Calculated properties

rhombohedral InGa4PAs4 in R3m, #160, external pressure of 2 GPa / r2SCAN / a 3.999 Å / lattice parameter c 49.23 Å / density ρ 5.293 g cm⁻³ / mean NN distance 2.422 Å
hexagonal ordered Sc2In0.5Al0.5 in P-6m2, #187 / r2SCAN / a 4.963 Å / lattice parameter c 6.236 Å / density ρ 4.015 g cm⁻³ / mean NN distance 2.923 Å / shortest Sc nearest-neighbour distance 2.865 Å / longest Sc bond length in the first coordination shell 3.281 Å
orthorhombic La3Y3Zn3Mg2Al in Imm2, #44 / r2SCAN / a 5.284 Å / lattice constant b 15.96 Å / lattice parameter c 7.509 Å / density ρ 5.009 g cm⁻³ / mean NN distance 3.192 Å
tetragonal Zr2As in I4/mmm, #139, -2% uniaxial strain parallel to [001] / r2SCAN / a 3.964 Å / lattice parameter c 14.92 Å / density ρ 7.294 g cm⁻³ / mean NN distance 2.759 Å / shortest Zr nearest-neighbour distance 2.737 Å / longest Zr bond length in the first coordination shell 2.864 Å
trigonal TaPt2SSe5 in P3m1, #156 / r2SCAN+D3(BJ) / a 3.614 Å / lattice parameter c 17.06 Å / density ρ 8.588 g cm⁻³ / mean NN distance 2.513 Å / shortest Se nearest-neighbour distance 2.482 Å / longest Se bond length in the first coordination shell 2.616 Å
trigonal Sn3Ge8Pb in P3m1, #156, biaxially strained by -2.25% in the (11-20) plane / r2SCAN / a 4.180 Å / lattice parameter c 20.56 Å / density ρ 6.004 g cm⁻³ / mean NN distance 2.532 Å / shortest Sn nearest-neighbour distance 2.583 Å / longest Sn bond length in the first coordination shell 2.629 Å
rhombohedral GeSc2Se4 in R3m, #160 / r2SCAN+rVV10 / a 3.810 Å / lattice parameter c 40.94 Å / density ρ 4.630 g cm⁻³ / mean NN distance 2.623 Å
tetragonal Ag2Au2SnSb in P4mm, #99 / r2SCAN / a 4.189 Å / lattice parameter c 7.022 Å / density ρ 11.46 g cm⁻³ / mean NN distance 2.808 Å